InGaAs2, recoiling In atom, CuAu-ordered zinc blende structure, bonded to 4 As, 144-atom cell at 0 K, kicked about 3° off [100], 56° from pointing at a bonded neighbour, on a line that passes 1.9 Å from the As atom 4.5 Å ahead; r2SCAN molecular dynamics (remark: not checked against measurements); displacement threshold energy E$_d$ for creating a stable defect of any kind: 18.0 eV; TDE for Frenkel pair production (PKA or any other atom): 18.0 eV
cubic AlAs (F-43m, No. 216), As primary knock-on atom (PKA), T = 0 K, 144 atoms, CN = 4 (Al), initial velocity along [-0.2 -1 -0.57], 29° off the PKA→bonded neighbor vector, impact parameter b = 1.2 Å to Al 2.1 Å ahead; r2SCAN molecular dynamics (remark: not checked against measurements); displacement threshold energy E$_d$ for creating a stable defect of any kind: 28.4 eV; TDE for Frenkel pair production (PKA or any other atom): 28.4 eV